Within r²SCAN, AuGd₂ in Pnma is found to have a largest spin moment within a sphere of 7.21 μB and a best other order less best altermagnet of -13 meV per magnetic atom.